Calculated properties

| formula | symmetry | case | theory | electronic density of states near the Fermi level (within about 0.2 eV) [states/eV per atom] |
|---|---|---|---|---|
| NiAl₅(112̄0) surface | P3̄m1, #164 | 5.6 Å film | r2SCAN | 0.426 |